Crystal & Case & Method & Remark & Highest temperature of the ALD window (scanned from 50 to 400 °C) [°C] \\
\hline
thermal ALD of Ru on Ru(0001) from Ru(CH2CHCH2)2(cod), then O2, then CH3OH & doses: 10 Pa for 2 s then 100 Pa for 10 s then 100 Pa for 10 s, with 5 s purges, cod: 1,5-cyclooctadiene & a mean-field microkinetic model on r²SCAN+rVV10//rev-vdW-DF2 (worse than guessing on published processes) & this model missed its lab check; the model has no sink for the precursor's carbon, so any that stays limits growth; no sign that the precursor is stable & 400 \\
thermal ALD of Mo on Mo(110) from MoO2Cl2, then HCOOH & doses: 10 Pa for 2 s then 100 Pa for 10 s, with 5 s purges & a mean-field microkinetic model on optB88-vdW//rev-vdW-DF2 (worse than guessing on published processes) & this model missed its lab check; saturation is unsure, as dense layers rebuild the surface; near this end, may be a numerical spike & 50 \\
thermal atomic layer deposition of rhodium on Rh(111) from alternating pulses of Rh(hfac)(CO)2 and H2 & doses: 10 Pa for 2 s then 100 Pa for 10 s, with 5 s purges, hfac: hexafluoroacetylacetonate & a mean-field microkinetic model on RPBE//rev-vdW-DF2 (worse than guessing on published processes) & this model missed its lab check; the model has no sink for the precursor's carbon, so any that stays limits growth; no sign that the precursor is stable & 400 \\
thermal ALD of Ir on Ir(211) from IrCp(CO)2, then NH3 & doses: 10 Pa for 2 s then 100 Pa for 10 s, with 5 s purges & a mean-field microkinetic model on rev-vdW-DF2 (worse than guessing on published processes) & this model missed its lab check; every site acts as a step edge in the model; the precursor already loosens a ligand as it lands; the model has no sink for the precursor's carbon, so any that stays limits growth; no sign that the precursor is stable; rests on which adsorbates are assumed to crowd each other; the precursor may go on decomposing, so the real window may end far lower; the film may be impure & 400 \\